Calculated properties

1. HfScSn [P4/nmm], (100) facet, 8.4-Å-thick slab: HISS calculated band gap 0.00 eV
2. copper(I) telluride (Cu2Te) [C2/m], Cu_i^{×}, supercell of 24 atoms: rVV10 DOS near EF (about ±0.4 eV) 0.273 states/eV per atom